compound; space group; theory; result
Rb8OBr3Cl3; R-3m; r²SCAN+rVV10; "occupation n_3p per Cl atom 5.8; centroid of the occupied Cl 3p PDOS (E_VBM = 0) -3.44 eV"
tetragonal Ba(O2)5; P4/mcc; r²SCAN+rVV10; "occupation n_5p per Ba atom 6.0; centroid of the occupied Ba 5p PDOS (E_VBM = 0) -12.70 eV; occupation n_2p per O atom 3.9; centroid of the occupied O 2p PDOS (E_VBM = 0) -5.59 eV"
tetragonal MgCo4Zn8; I4/mmm; DFT-r2SCAN; "occupation n_3d per Co atom 8.0; cobalt 3d band centre (filled states only, Fermi level at zero) -2.24 eV; occupation n_3d per Zn atom 10; zinc 3d band centre (filled states only, Fermi level at zero) -7.54 eV"
monoclinic Rb2HfSi2O7; P21/m; DFT-r2SCAN; "occupation n_4p per Rb atom 6.0; centroid of the occupied Rb 4p PDOS (E_VBM = 0) -8.99 eV; occupation n_5d per Hf atom 1.7; centroid of the occupied Hf 5d PDOS (E_VBM = 0) -3.29 eV; occupation n_3p per Si atom 0.9; centroid of the occupied Si 3p PDOS (E_VBM = 0) -4.06 eV"
trigonal SrInGaF6; P312; DFT-r2SCAN; "occupation n_4p per Ga atom 0.6; centroid of the occupied Ga 4p PDOS (E_VBM = 0) -5.05 eV; occupation n_2p per F atom 5.6; centroid of the occupied F 2p PDOS (E_VBM = 0) -3.71 eV"
NiAu2GaO6; C2/c; r²SCAN+U; "occupation n_3d per Ni atom 8.1; centroid of the occupied Ni 3d PDOS (E_VBM = 0) -3.47 eV; occupation n_5d per Au atom 8.8; centroid of the occupied Au 5d PDOS (E_VBM = 0) -3.89 eV; occupation n_4s per Ga atom 0.5; centroid of the occupied Ga 4s PDOS (E_VBM = 0) -6.08 eV"
C8H8CuN10O4; P21/c; r²SCAN+rVV10; "occupation n_2p per N atom 3.2; centroid of the occupied N 2p PDOS (E_VBM = 0) -4.85 eV; occupation n_1s per H atom 0.6; centroid of the occupied H 1s PDOS (E_VBM = 0) -6.82 eV"
rhombohedral Tl2H2Te; R-3m; r²SCAN+rVV10; "occupation n_6s per Tl atom 1.8; centroid of the occupied Tl 6s PDOS (E_VBM = 0) -5.53 eV; occupation n_6p per Tl atom 1.1; occupation n_1s per H atom 0.9; centroid of the occupied H 1s PDOS (E_VBM = 0) -8.06 eV; occupation n_5s per Te atom 1.7"
tetragonal SrLaMnWO6; I-4; r²SCAN+U; "occupation n_5d per La atom 1.2; centroid of the occupied La 5d PDOS (E_VBM = 0) -4.96 eV; occupation n_4f per La atom 0.2; centroid of the occupied La 4f PDOS (E_VBM = 0) -3.89 eV; occupation n_3d per Mn atom 5.2; centroid of the occupied Mn 3d PDOS (E_VBM = 0) -3.09 eV"
monoclinic Ra2CuTeO6; C2/m; r²SCAN+U; "occupation n_2p per O atom 5.2; centroid of the occupied O 2p PDOS (E_VBM = 0) -2.04 eV"
Sr8As3PBr4; R-3m; r²SCAN+rVV10; "occupation n_4p per Br atom 5.7; centroid of the occupied Br 4p PDOS (E_VBM = 0) -4.52 eV"
orthorhombic ThCrB4; Pbam; DFT-r2SCAN; "occupation n_6d per Th atom 2.5; thorium 6d band centre (filled states only, Fermi level at zero) -4.13 eV; occupation n_5f per Th atom 0.6; thorium 5f band centre (filled states only, Fermi level at zero) -2.56 eV; occupation n_3d per Cr atom 4.9; chromium 3d band centre (filled states only, Fermi level at zero) -2.31 eV"
tetragonal VFe5; P4/mmm; DFT-r2SCAN; "occupation n_3d per V atom 3.9; vanadium 3d band centre (filled states only, Fermi level at zero) -2.33 eV; occupation n_3d per Fe atom 6.8; iron 3d band centre (filled states only, Fermi level at zero) -2.46 eV"
monoclinic Rb2SrGeCl6; P21/c; r²SCAN+rVV10; "occupation n_4p per Rb atom 6.0; centroid of the occupied Rb 4p PDOS (E_VBM = 0) -9.46 eV; occupation n_4s per Ge atom 2.0; centroid of the occupied Ge 4s PDOS (E_VBM = 0) -5.37 eV; occupation n_4p per Ge atom 1.5; occupation n_3p per Cl atom 5.7"
cubic IrSnBi; F-43m; DFT-r2SCAN; "occupation n_6s per Bi atom 1.7; bismuth 6s band centre (filled states only, Fermi level at zero) -11.45 eV; occupation n_6p per Bi atom 3.0; bismuth 6p band centre (filled states only, Fermi level at zero) -4.10 eV"
orthorhombic Sr3Pd3Ga2; Cmcm; DFT-r2SCAN; "occupation n_4d per Pd atom 9.5; palladium 4d band centre (filled states only, Fermi level at zero) -2.99 eV; occupation n_4s per Ga atom 1.5; gallium 4s band centre (filled states only, Fermi level at zero) -6.14 eV; occupation n_4p per Ga atom 2.4; gallium 4p band centre (filled states only, Fermi level at zero) -2.35 eV"
monoclinic La8Ru3Rh2; C2/m; DFT-r2SCAN; "occupation n_5d per La atom 2.0; lanthanum 5d band centre (filled states only, Fermi level at zero) -1.87 eV; occupation n_4f per La atom 0.2; lanthanum 4f band centre (filled states only, Fermi level at zero) -1.80 eV; occupation n_4d per Ru atom 7.5; ruthenium 4d band centre (filled states only, Fermi level at zero) -1.87 eV"
tetragonal AcIrBeN; P4/nmm; DFT-r2SCAN; "occupation n_2p per N atom 3.9; nitrogen 2p band centre (filled states only, Fermi level at zero) -2.24 eV"
cubic uranium trisilicide (USi3); Pm-3m; DFT-r2SCAN; "occupation n_6d per U atom 3.4; uranium 6d band centre (filled states only, Fermi level at zero) -4.67 eV; occupation n_5f per U atom 3.2; uranium 5f band centre (filled states only, Fermi level at zero) -1.08 eV; occupation n_3p per Si atom 2.3; silicon 3p band centre (filled states only, Fermi level at zero) -3.69 eV"
hexagonal PdCrS2; P63/mmc; DFT-r2SCAN; "occupation n_4d per Pd atom 9.2; palladium 4d band centre (filled states only, Fermi level at zero) -2.26 eV; occupation n_3d per Cr atom 5.0; chromium 3d band centre (filled states only, Fermi level at zero) -2.96 eV; occupation n_3p per S atom 4.4; sulfur 3p band centre (filled states only, Fermi level at zero) -4.55 eV"
monoclinic CsCdAsSe3; P21/c; r²SCAN+rVV10; "occupation n_4p per As atom 3.0; occupation n_4p per Se atom 4.8; centroid of the occupied Se 4p PDOS (E_VBM = 0) -1.76 eV"
tetragonal Ca2PdPt4Ge3; P-4m2; DFT-r2SCAN; "occupation n_4d per Pd atom 9.4; palladium 4d band centre (filled states only, Fermi level at zero) -2.87 eV; occupation n_5d per Pt atom 9.1; platinum 5d band centre (filled states only, Fermi level at zero) -3.88 eV; occupation n_4s per Ge atom 1.6; germanium 4s band centre (filled states only, Fermi level at zero) -9.30 eV"
monoclinic AcSBr; P21/c; r²SCAN+rVV10; "occupation n_6d per Ac atom 1.7; occupation n_5f per Ac atom 0.4; centroid of the occupied Ac 5f PDOS (E_VBM = 0) -1.86 eV; occupation n_3p per S atom 4.6; centroid of the occupied S 3p PDOS (E_VBM = 0) -1.25 eV; occupation n_4p per Br atom 5.3"
tetragonal LaTaNbIr2; I-4m2; DFT-r2SCAN; "occupation n_4d per Nb atom 4.2; niobium 4d band centre (filled states only, Fermi level at zero) -2.95 eV; occupation n_5d per Ir atom 7.8; iridium 5d band centre (filled states only, Fermi level at zero) -3.77 eV"